Simulation summary

PBEsol+DMFT predicts that ordered Ba₀.₅Ca₀.₅Mo₂O₄ (Amm2, #38) (uniaxial ε_[001] = +3.6%, ε_⊥ = 0) has a maximum dynamically screened moment of a d shell in the paramagnetic state of 0.815 μ_B, a largest instantaneous d-shell magnetic moment of 1.748 μ_B and a mass enhancement factor of 3.115.

PBEsol+DMFT predicts that NbSi₂ (Cmcm, #63) has a maximum dynamically screened moment of a d shell in the paramagnetic state of 0.089 μ_B, a largest instantaneous d-shell magnetic moment of 1.704 μ_B and a mass enhancement factor of 1.061.

PBEsol+DMFT predicts that spinel CdV₂O₄ (remark: not the ground state) has a maximum dynamically screened moment of a d shell in the paramagnetic state of 1.946 μ_B and a largest instantaneous d-shell magnetic moment of 2.140 μ_B.

PBEsol+DMFT predicts that SrRhO6I (P312) has a maximum dynamically screened moment of a d shell in the paramagnetic state of 0.000 μ_B and a largest instantaneous d-shell magnetic moment of 1.035 μ_B.

PBEsol+DMFT gives HfNbGaC (P-3m1, #164) a maximum dynamically screened moment of a d shell in the paramagnetic state of 0.059 μ_B, a largest instantaneous d-shell magnetic moment of 1.697 μ_B and a mass enhancement factor of 1.045.

PBEsol+DMFT predicts that CoSn (P2₁/m, #11) has a maximum dynamically screened moment of a d shell in the paramagnetic state of 0.360 μ_B, a largest instantaneous d-shell magnetic moment of 1.427 μ_B and a mass enhancement factor of 1.621.

PBEsol+DMFT gives RuPSe (P2₁/c, #14) (using the RuAsSe cell parameters) a maximum dynamically screened moment of a d shell in the paramagnetic state of 0.014 μ_B and a largest instantaneous d-shell magnetic moment of 1.447 μ_B.

PBEsol+DMFT predicts that SrMnIrAs₂ (F222, #22) has a maximum dynamically screened moment of a d shell in the paramagnetic state of 2.402 μ_B and a largest instantaneous d-shell magnetic moment of 2.893 μ_B.

PBEsol+DMFT predicts that ordered NbGa₀.₅Al₁.₅ (R-3m, #166) has a maximum dynamically screened moment of a d shell in the paramagnetic state of 0.131 μ_B, a largest instantaneous d-shell magnetic moment of 1.753 μ_B and a mass enhancement factor of 1.098.

PBEsol+DMFT gives PbNi₂Sn₂O₇ (I4/mmm, #139) (using the BaNi₂Sn₂O₇ cell parameters) a maximum dynamically screened moment of a d shell in the paramagnetic state of 1.889 μ_B and a largest instantaneous d-shell magnetic moment of 1.918 μ_B.

PBEsol+DMFT gives TiSi3C4 (P3m1) (at 7.5 GPa) a maximum dynamically screened moment of a d shell in the paramagnetic state of 0.021 μ_B and a largest instantaneous d-shell magnetic moment of 1.474 μ_B.

PBEsol+DMFT predicts that SrNiSn₃ (I4mm, #107) has a maximum dynamically screened moment of a d shell in the paramagnetic state of 0.038 μ_B, a largest instantaneous d-shell magnetic moment of 0.935 μ_B and a mass enhancement factor of 1.074.

PBEsol+DMFT predicts that Y2MnFe3Al4C2 (Fmmm) has a maximum dynamically screened moment of a d shell in the paramagnetic state of 0.573 μ_B, a largest instantaneous d-shell magnetic moment of 1.958 μ_B and a mass enhancement factor of 1.439.

PBEsol+DMFT predicts that TiTe₂ (P6₃mc, #186) has a maximum dynamically screened moment of a d shell in the paramagnetic state of 0.133 μ_B, a largest instantaneous d-shell magnetic moment of 1.536 μ_B and a mass enhancement factor of 1.165.

PBEsol+DMFT predicts that CoSbS (Pmn2₁, #31) (using the CoAsS cell parameters) has a maximum dynamically screened moment of a d shell in the paramagnetic state of 0.034 μ_B, a largest instantaneous d-shell magnetic moment of 1.283 μ_B and a mass enhancement factor of 1.160.

PBEsol+DMFT gives Co₂B (I4/mcm, #140) a maximum dynamically screened moment of a d shell in the paramagnetic state of 0.461 μ_B, a largest instantaneous d-shell magnetic moment of 1.494 μ_B and a mass enhancement factor of 1.781.